DFT results

Q: What does HSE06-D3(BJ)//r2SCAN+rVV10 give for the reaction AlCl3(g) → AlCl2* + Cl* (dissociative adsorption) at the two atoms of one dimer (bare Si and bare Si) on otherwise H-passivated Si(001)-(2 × 1) surface (computational cell spanning 2.36 nm^2) (remark: its k-points omit Γ, so the gap may be too wide; the saddle may be that of another motion)?
A: The calculated thin-slab Eg at the TS including surface states is 2.40 eV.

Q: What does HSE06-D3(BJ)//r2SCAN+rVV10 give for the etch step (*N)3Si(NH2) + H2O(g) → (*N)2Si(NH2)(OH) + *NH (H2O breaking the Si-N back bond) on amorphous Si₃N₄ substrate covered with NH₂ at 4.3 per nm² and NH at 4.3 per nm² (four-coordinate Si site, Si-N = 1.73/1.73/1.79/1.79 Å in the initial state, 1.79 Å bond dissociates, 1.16 nm² periodic cell) (remark: its edge-sharing tetrahedra may be unusually reactive; one patch of a glass that a learned potential made; one site of one small amorphous model; the surface is metastable, as it has a lower form)?
A: The calculated electronic gap of the thin slab model with surface-bound products, counting surface states is 4.26 eV.

Task: estimate the r2SCAN+rVV10 result for a neutral Pb atom on Si's site in hydrogen-covered Si(001) with a (2×1) reconstruction (computational cell spanning 2.36 nm^2) (remark: its k-points omit Γ, so the gap may be too wide).
Answer: calculated gap of the thin slab with its surface states (with Pb in the fourth atomic layer (between the dimer rows)) 1.35 eV and calculated gap of the thin slab with its surface states (with Pb in the fourth atomic layer (under a dimer row)) 1.34 eV

Task: estimate the r2SCAN+rVV10 result for the reaction In (adatom) + Sb (top layer) → In (top layer) + Sb (adatom) (incorporation of an adatom) on clean Si(001)-2×1, with its top layer of Sb (2.36 nm² cell) (remark: its k-points omit Γ, so the gap may be too wide).
Answer: calculated gap of the thin slab with its surface states (with In in the top layer, and the Sb atom that it displaced as an adatom nearby) 0.74 eV

Task: estimate the HSE06-D3(BJ)//r2SCAN+rVV10 result for the etch step (*Ge)SiI3 + HF(g) + H2O(g) → *GeH + H2O(g) + SiI3F(g) (HF breaking the last Si-Ge back bond, with H2O as the proton's relay) on Ge(111), with one H on each top Ge atom (1.25 nm² cell) (remark: its k-points omit Γ, so the gap may be too wide; the saddle covers only part of the step).
Answer: calculated Eg of the thin slab at the TS, surface states included 1.11 eV

Q: What does HSE06-D3(BJ)//r2SCAN+rVV10 give for the etch step (*O)SnF3 + HCl(g) → *OH + SnClF3(g) (HCl breaking the last Sn-O back bond; once the site has reacted with 2 HF; Sn in place of the reacting Si atom; the site also has a dative bond to *OH) on α-cristobalite SiO2(101) with 4.9 single silanols per nm² (1.63 nm² cell) (remark: the saddle covers only part of the step)?
A: The calculated Eg of the thin slab at the TS, surface states included is 5.72 eV.

Q: What does r2SCAN+rVV10 give for the etch step *SnF + HF(g) → *SnF-F + H (on 1 O) (HF splitting its H-F bond) on fluorinated rutile SnO2(110), with 4.7 terminal F and 4.7 bridging F per nm² (lateral cell size: 1.29 nm²) (remark: sensitive to the slab's thickness)?
A: The calculated HOMO–LUMO gap of the thin slab before the step, including surface states is 2.16 eV, the calculated Eg of the thin slab at the TS, surface states included is 2.15 eV and the calculated electronic gap of the thin slab model with surface-bound products, counting surface states is 2.16 eV.

Task: estimate the HSE06-D3(BJ)//r2SCAN+rVV10 result for the etch step (*C)3Si(OH) + HF(g) → (*C)3SiF + H2O(g) (HF replacing OH) on (0001)-oriented 4H-SiC whose topmost Si atoms each carry one OH (lateral cell size: 0.98 nm²) (remark: on the hexagonally stacked one of this polytype's two terraces).
Answer: calculated HOMO–LUMO gap of the thin slab before the step, including surface states 3.38 eV, vacuum-referenced highest occupied eigenvalue of the slab prior to the step -6.29 eV, lowest unoccupied level of the slab relative to the vacuum level before reaction -2.91 eV, calculated thin-slab band gap including surface states after the reaction step and removal of any gaseous product 3.38 eV, vacuum-referenced energy of the slab's highest occupied state after reaction and desorption of any volatile product -6.43 eV and lowest unoccupied energy level of the slab relative to vacuum after the reaction step and removal of any gaseous product -3.05 eV